Simulation summary

DFT (PBEsol) predicts that tetragonal Rh2PdZn3 (P4/mmm) (biaxial ε_∥ = +0.5%, (100) plane) has a volume per atom of 13 Å^3/atom.
DFT (LDA) predicts that CaAgBi (P63mc) has a volume per atom of 25 Å^3/atom.
hybrid DFT (HSE06) predicts that rhombohedral BaPdZn2 (R-3m) (biaxial ε_∥ = +1.2%, (0001) plane) has a volume per atom of 25 Å^3/atom.
optB86b-vdW predicts that Ti2RuB2 (P4/mbm) has a volume per atom of 11 Å^3/atom.
MACE-MPA-0 (machine-learned potential) gives tetragonal KHI2 (I4/mcm) a volume per atom of 36 Å^3/atom.
hybrid DFT (HSE06) gives tetragonal CuAlSnSe4 (I-4) a volume per atom of 25 Å^3/atom.
r2SCAN+rVV10 predicts that orthorhombic TaCoSi (Cmcm) has a volume per atom of 13 Å^3/atom.
DFT (PBEsol) predicts that cubic Ba2ZrPdO6 (Fm-3m) has a volume per atom of 13 Å^3/atom.
MACE-MPA-0 (machine-learned potential) predicts that cubic TiAuGa (F-43m) has a volume per atom of 19 Å^3/atom.
DFT (PBEsol) gives monoclinic LaAlSe2 (P21) a volume per atom of 24 Å^3/atom.
DFT (r2SCAN) predicts that tetragonal ordered PbS0.5Se0.25Te0.25 (P4mm) ([100] axis strained uniaxially by +1.5%) has a volume per atom of 30 Å^3/atom.
DFT (PBEsol) predicts that trigonal SrMg2P2O8 (P-3) has a volume per atom of 14 Å^3/atom.